DFT results

compound  system  theory  remark  result
adsorbed Ta cluster of size n = 6 on an isolated MoS2 monolayer with a 1/16 fraction of S vacancies in its top S plane  lowest-energy geometry found, no chemical reaction with the support  PBEsol  the same calculation in r2SCAN+rVV10 missed its lab check; each separated part has a vacancy of its own; rests on an intact structure that is metastable against reacting with the surface  −E_form per atom of the adsorbed cluster, relative to isolated adatoms (positive = stable) 0.08 eV; energy to remove one atom from the cluster as an isolated adatom 1.25 eV; ΔE of fission into supported clusters of size 4 and 2 1.61 eV; ΔE of fission into supported clusters of size 3 and 3 2.29 eV
amorphous InGaZnO4  Ga atom (neighbours O at 1.82, 1.84, 1.85 and 1.90 Å; nearest metal Ga at 3.01 Å; 3.55 Å from the defect) at interstitial H (charge +1; as a hydroxyl; nearest metals Ga at 2.4 Å, In at 2.6 Å, Ga at 2.8 Å, Ga at 2.9 Å and Zn at 3.0 Å)  HSE06 ΔSCF on r²SCAN geometries  not checked against measurements; a learned potential made the glass; includes a lasting rearrangement of the glass; without the cell's charged background, about 0.2 eV higher per unit of positive charge  EB(Ga 2p) − ⟨EB(Ga 2p, defect-free film)⟩ 0.29 eV
a-Si3N4 with 4.3 NH2/nm² and 4.3 NH/nm²  WCl5 adsorbed on a full inhibitor layer of acetylacetone (enol) (bound by Hacac + NH2* → C5H7O2* + NH3; 3.4 per nm²), 1.16 nm² surface unit cell  transition-state theory on HSE06-D3(BJ)//r²SCAN+rVV10  not checked against measurements; one patch of a glass that a learned potential made; the slab has a lower form; with estimated vibrations  Arrhenius activation energy for molecular desorption (400 °C) 1.66 eV; log10 of the molecular desorption rate constant in s⁻¹ at 250 °C 3.0; log10 of the molecular desorption rate constant in s⁻¹ at 400 °C 6.5; log10 of the molecular desorption rate constant in s⁻¹ at 550 °C 8.8
elementary step *NH3 + *O → *NH2 + *OH on the Si-terminated RhSi(011) surface (MnP structure, b < a < c)  -  rev-vdW-DF2  this method missed its lab check; a lower minimum lies just before the saddle; the top lies below the separated reactants or products  energy barrier measured from the isolated adsorbed reactants -0.58 eV